{"formula": "Rb6Al3H4F11", "sg": "P-42m", "xc": "r²SCAN", "calculated density [g cm⁻³]": 3.10, "cohesive energy (E_coh) [eV/atom]": 4.08}
{"formula": "Mg8Ta3NbN12", "sg": "P1", "xc": "r²SCAN", "calculated density [g cm⁻³]": 6.61, "formation energy with respect to competing phases [meV per atom]": 3, "cohesive energy (E_coh) [eV/atom]": 5.53}
{"formula": "TaRh", "sg": "P4/mmm", "xc": "r²SCAN", "calculated density [g cm⁻³]": 15.10, "formation energy with respect to competing phases [meV per atom]": 23, "cohesive energy (E_coh) [eV/atom]": 7.20, "electronic DOS g(EF) [per eV per atom]": 0.71}
{"formula": "CuIn11W12O48", "sg": "Fmmm", "xc": "r2SCAN+U", "calculated density [g cm⁻³]": 8.21, "formation energy with respect to competing phases [meV per atom]": 32}
{"formula": "In3N", "sg": "Imm2", "xc": "LDA", "calculated density [g cm⁻³]": 7.41, "formation energy with respect to competing phases [meV per atom]": 194, "electronic DOS g(EF) [per eV per atom]": 0.33}
{"formula": "laurionite-type barium hydroxide iodide", "xc": "r2SCAN+rVV10", "calculated density [g cm⁻³]": 4.75, "formation energy with respect to competing phases [meV per atom]": -66, "cohesive energy (E_coh) [eV/atom]": 4.31}
{"formula": "In7AsP6", "sg": "Cmc21", "xc": "r2SCAN+rVV10", "calculated density [g cm⁻³]": 4.88, "formation energy with respect to competing phases [meV per atom]": 7, "cohesive energy (E_coh) [eV/atom]": 3.41}
{"formula": "BaBe2As2", "sg": "P-3m1", "xc": "r2SCAN+rVV10", "calculated density [g cm⁻³]": 4.95, "formation energy with respect to competing phases [meV per atom]": 117, "cohesive energy (E_coh) [eV/atom]": 3.90}
{"formula": "perovskite lanthanum titanium trioxide", "sg": "Pnma", "xc": "r²SCAN", "calculated density [g cm⁻³]": 6.27, "formation energy with respect to competing phases [meV per atom]": -18, "cohesive energy (E_coh) [eV/atom]": 6.95}
{"formula": "Ti2Hg4N", "sg": "P-3m1", "xc": "r²SCAN", "calculated density [g cm⁻³]": 12.17, "cohesive energy (E_coh) [eV/atom]": 2.89, "electronic DOS g(EF) [per eV per atom]": 0.44}
{"formula": "Rb2Na3Lu5O10", "sg": "R-3m", "xc": "r²SCAN", "calculated density [g cm⁻³]": 7.37, "formation energy with respect to competing phases [meV per atom]": 14, "cohesive energy (E_coh) [eV/atom]": 5.74}
{"formula": "TlGaSe2", "sg": "I4/mcm", "xc": "r²SCAN", "calculated density [g cm⁻³]": 6.72, "formation energy with respect to competing phases [meV per atom]": 11, "cohesive energy (E_coh) [eV/atom]": 3.18, "measured": "density = 6.72 g/cm³ (TlSe type, high-pressure form II, directly measured density)"}
{"formula": "BeZrTe", "sg": "Cmcm", "xc": "r2SCAN+rVV10", "calculated density [g cm⁻³]": 6.17, "cohesive energy (E_coh) [eV/atom]": 4.88, "electronic DOS g(EF) [per eV per atom]": 0.205}
{"formula": "InAlSb2", "sg": "I-42d", "xc": "r2SCAN+rVV10", "calculated density [g cm⁻³]": 5.05, "formation energy with respect to competing phases [meV per atom]": -2, "cohesive energy (E_coh) [eV/atom]": 3.22}
{"formula": "Zr3Pt4As4", "sg": "P-43m", "xc": "r²SCAN", "calculated density [g cm⁻³]": 9.81, "formation energy with respect to competing phases [meV per atom]": 135, "cohesive energy (E_coh) [eV/atom]": 5.56}
{"formula": "Ti3Pd5In", "sg": "P4/nmm", "xc": "r²SCAN", "calculated density [g cm⁻³]": 9.15, "formation energy with respect to competing phases [meV per atom]": 14, "cohesive energy (E_coh) [eV/atom]": 4.71, "electronic DOS g(EF) [per eV per atom]": 0.79}